When a chlorine substitutional on sulfur in Cu2 S1 Se3 Sn1 Zn1 in P1, triclinic (substitution level 1/4) is calculated with DFT (r2SCAN), the unit cell dimension a is 5.662 Å, the b lattice parameter is 5.645 Å, the c-axis lattice parameter is 6.969 Å, the average of the 4 shortest interatomic distances from the doping site is 2.610 Å and the ΔV_atom/V_atom is 1.729 %. When Co1 Mn1 Ru1 Si1 in F4̄3m, cubic is calculated with DFT (r2SCAN), the unit cell dimension a is 5.762 Å. We ran hybrid DFT (HSE06) on Cd5 Se2 Te4 Zn1 in P3m1, trigonal and found that its unit cell dimension a is 4.492 Å and its c-axis lattice parameter is 22.05 Å. We ran DFT (r2SCAN) on a gallium substitutional on platinum in Cu1 Pd1 Pt1 Sn1 in I4̄m2, tetragonal (substitution level 1/8) and found that its unit cell dimension a is 4.031 Å, its c-axis lattice parameter is 7.636 Å, its average of the 12 shortest interatomic distances from the doping site is 2.781 Å and its ΔV_atom/V_atom is 0.597 %. When Ca1 K2 O4 Sn1 in P2/m, monoclinic is calculated with DFT (r2SCAN), the unit cell dimension a is 5.836 Å, the b lattice parameter is 3.333 Å and the c-axis lattice parameter is 6.429 Å. We ran DFT (r2SCAN) on a silicon substitutional on germanium (4-fold site) in Ge3 In1 Ir4 Sr2 in C222, orthorhombic (substitution level 1/9) and found that its unit cell dimension a is 6.059 Å, its b lattice parameter is 6.071 Å, its c-axis lattice parameter is 10.56 Å, its average of the 4 shortest interatomic distances from the doping site is 2.510 Å and its ΔV_atom/V_atom is -0.412 %. When La1 O8 Ru1 Sr3 Zn1 in Amm2, orthorhombic is calculated with hybrid DFT (HSE06), the unit cell dimension a is 5.562 Å, the b lattice parameter is 5.549 Å, the c-axis lattice parameter is 12.56 Å, the density is 5.965 g/cc, the mean nearest-neighbor separation is 2.106 Å and the average distance between each Sr atom and its closest neighbour is 2.454 Å. When Ti2CrIr in P4/mmm is calculated with DFT (r2SCAN), the unit cell dimension a is 4.338 Å and the c-axis lattice parameter is 3.022 Å. When Al1 As2 Ga3 Sb2 in P1, triclinic is calculated with DFT (r2SCAN), the unit cell dimension a is 4.186 Å, the b lattice parameter is 7.250 Å and the c-axis lattice parameter is 7.257 Å. When Co1 Cu3 Sc4 in P4/mmm, tetragonal is calculated with DFT (r2SCAN), the unit cell dimension a is 3.205 Å and the c-axis lattice parameter is 12.96 Å. When Re substituting for In in orthorhombic InS in Pnnm (1 in 16) is calculated with DFT-PBEsol, the unit cell dimension a is 3.925 Å, the b lattice parameter is 11.29 Å, the c-axis lattice parameter is 3.923 Å, the average of the 4 shortest interatomic distances from the doping site is 2.372 Å and the ΔV_atom/V_atom is -5.715 %. When a tin substitutional on thallium (site 1 of 2) in Br3 Rb1 Tl1 in R3̄, rhombohedral (substitution level 1/6) is calculated with DFT (r2SCAN), the unit cell dimension a is 8.298 Å, the c-axis lattice parameter is 19.61 Å, the average of the 6 shortest interatomic distances from the doping site is 2.635 Å and the ΔV_atom/V_atom is 1.151 %. When W substituting for Zr in Zr2Fe2In in P4/mbm (1 in 12) is calculated with DFT-PBEsol, the unit cell dimension a is 7.079 Å, the c-axis lattice parameter is 3.338 Å, the average of the 6 shortest interatomic distances from the doping site is 2.549 Å and the ΔV_atom/V_atom is -1.490 %. When YSc3In4N8 in R3m is calculated with DFT (r2SCAN), the unit cell dimension a is 3.280 Å and the c-axis lattice parameter is 63.88 Å. When a zinc substitutional on copper in B1 Cu1 S2 in I4̄2d, tetragonal (Zn doping level: 25%) is calculated with DFT (r2SCAN), the unit cell dimension a is 5.026 Å, the average of the 4 shortest interatomic distances from the doping site is 2.310 Å and the ΔV_atom/V_atom is 1.346 %. When a cadmium substitutional on indium (site 5 of 5) in As3 Ga2 In5 P4 in Cm, monoclinic (substitution level 1/10) is calculated with DFT (r2SCAN), the unit cell dimension a is 18.18 Å, the b lattice parameter is 4.101 Å, the c-axis lattice parameter is 10.18 Å, the average of the 4 shortest interatomic distances from the doping site is 2.580 Å and the ΔV_atom/V_atom is -0.257 %. We ran DFT-PBEsol on Pd substituting for Fe in L12 Fe3Ga in Pm-3m (1 in 24) and found that its unit cell dimension a is 3.615 Å, its average of the 12 shortest interatomic distances from the doping site is 2.601 Å and its ΔV_atom/V_atom is 1.329 %. We ran DFT (r2SCAN) on Ta substituting for Sc in Sc2CrPt9 in P4/mmm (1 in 4) and found that its unit cell dimension a is 3.950 Å, its c-axis lattice parameter is 11.87 Å, its average of the 12 shortest interatomic distances from the doping site is 2.781 Å and its ΔV_atom/V_atom is -0.129 %. We ran DFT (r2SCAN) on Si substituting for Al (site 2 of 2) in InGaAlSb3 in P3m1 (25% Si) and found that its unit cell dimension a is 4.472 Å, its c-axis lattice parameter is 21.52 Å, its average of the 4 shortest interatomic distances from the doping site is 2.634 Å and its ΔV_atom/V_atom is -0.141 %. We ran DFT (r2SCAN) on TiNbRu2 in P4/mmm and found that its unit cell dimension a is 3.070 Å and its c-axis lattice parameter is 12.78 Å. When As2 K1 Pb2 Rb1 in P3m1, trigonal is calculated with DFT (r2SCAN), the unit cell dimension a is 4.327 Å and the c-axis lattice parameter is 12.76 Å. When a sulfur substitutional on selenium (site 1 of 4) in In2 Se6 Zn3 in R3, rhombohedral (substitution level 1/18) is calculated with DFT (r2SCAN), the unit cell dimension a is 6.982 Å, the c-axis lattice parameter is 19.92 Å, the average of the 4 shortest interatomic distances from the doping site is 2.450 Å and the ΔV_atom/V_atom is -1.024 %. We ran DFT (r2SCAN) on an aluminum substitutional on silicon (next to 2 C) in C1 Ge3 Si3 Sn1 in Pmm2, orthorhombic (Al doping level: 8.33%) and found that its unit cell dimension a is 3.712 Å, its b lattice parameter is 7.727 Å, its c-axis lattice parameter is 5.417 Å, its average of the 2 shortest interatomic distances from the doping site is 2.209 Å and its ΔV_atom/V_atom is 0.188 %. When Ir substituting for Pt (site 1 of 3) in BaPt2P3 in P21/c (1 in 8) is calculated with DFT (r2SCAN), the unit cell dimension a is 8.400 Å, the b lattice parameter is 5.800 Å, the c-axis lattice parameter is 11.68 Å, the average of the 4 shortest interatomic distances from the doping site is 2.295 Å and the ΔV_atom/V_atom is 0.150 %.